Simulation summary

crystal; space group; theory; result; experiment
Li8 S6 Sb1; R-3, rhombohedral; r2SCAN; "mean atoms-in-molecules (AIM) basin volume for Li 3.6 Å³; mean atoms-in-molecules (AIM) basin volume for Sb 17.3 Å³; mean atoms-in-molecules (AIM) basin volume for S 34.5 Å³"; -
TaGaAl; Cmcm; r2SCAN; "unscreened Drude plasma energy 4.56 eV; minimum unscreened ħω_p over polarizations 3.69 eV; lowest plasmon excitation energy 18.28 eV; solar absorptance of an opaque sample 48 %; fraction of daylight transmitted by a 10-nm-thick film 27 %; bandwidth of hyperbolic dispersion 0.00 eV"; -
C14H21NO2S; P1, triclinic; r2SCAN+rVV10; "N 2p PDOS per atom integrated over occupied states 3.9; band center ε_2p − E_VBM of occupied N states -4.39 eV; S 3p PDOS per atom integrated over occupied states 1.5; band center ε_3p − E_VBM of occupied S states -6.90 eV"; -
K2 O7 Sr1 Ta2; I4/mmm, tetragonal; r2SCAN; valence-band separation Ev1 − Ev2 0.00 eV; -
Mn(SO4)2; C2/m; r2SCAN+U+rVV10; "shear modulus of elasticity 13.5 GPa; E 34.1 GPa; Poisson ratio 0.27; theoretical density 3.02 g/cc; bulk modulus (K) 16.4 GPa; universal anisotropy 10"; -
C3H8N10O; P-1, triclinic; r2SCAN; r2SCAN Eg w/o SOC 4.21 eV; -
Ni3 Zn1 Zr2; P6_3/mmc, hexagonal; r2SCAN; "mean atoms-in-molecules (AIM) basin volume for Zr 14.3 Å³; mean atoms-in-molecules (AIM) basin volume for Ni 14.5 Å³; mean atoms-in-molecules (AIM) basin volume for Zn 13.7 Å³"; -
Pd5 Pt1; Cmmm, orthorhombic; r2SCAN; "R at λ = 450 nm 69 %; R at λ = 550 nm 72 %; R at λ = 633 nm 75 %; R at λ = 650 nm 76 %"; -
Ag2 In3 Y2; C2/m, monoclinic; r2SCAN; "bandwidth of hyperbolic dispersion 0.00 eV; mean imaginary dielectric constant ε₂ due to interband transitions at wavelengths of 800 to 2500 nm 40"; -
Mg1 Ru2 Y4 Zn1; R-3m, rhombohedral; r2SCAN; "dip position in the reflection spectrum 420 nm; reflectivity at the bottom of the spectral dip 43 %"; -
Bi6 Ca1 Y5; C2/m, monoclinic; r2SCAN+rVV10; "Y 4d PDOS per atom integrated over occupied states 1.9; Bi 6s PDOS per atom integrated over occupied states 1.6; occupied Bi 6s band centre relative to EF -10.24 eV; Bi 6p PDOS per atom integrated over occupied states 4.0; occupied Bi 6p band centre relative to EF -1.67 eV"; -
fluorapatite (pentacalcium fluoride triphosphate); -; r2SCAN shifted to the HSE06 gap; "refractive index in the long-wavelength limit 1.65; electronic contribution to the dielectric constant 2.72; n(589 nm) 1.66; Δn (long-wavelength limit) 0.004; birefringence at 589 nm 0.004; Abbe number (νd) 75"; refractive index 1.637 (apatite, single crystal, at 589 nm, mean of ordinary and extraordinary indices), electronic permittivity 2.66 (apatite, in the basal plane), size of the birefringence 0.003 (fluorapatite, synthetic)
Mg5 Ti1 Zn6; Cmmm, orthorhombic; r2SCAN; maximum ρλ over the transport axes 19.2 ×10⁻¹⁶ Ω m²; -
Al8 Cu4 Si1 Y1; I4/mmm, tetragonal; r2SCAN; atomic volume 16 A^3/atom; -
O6 Sr2 Ti1 Zr1; P4mm, tetragonal; r2SCAN; "average Sr Bader charge 1.63 e; average Zr Bader charge 2.63 e; average Ti Bader charge 2.32 e; average O Bader charge -1.37 e"; -
Cd1 Cs1 H5 K2; I4/mcm, tetragonal; r2SCAN; "H 1s PDOS per atom integrated over occupied states 1.6; band center ε_1s − E_VBM of occupied H states -1.66 eV"; -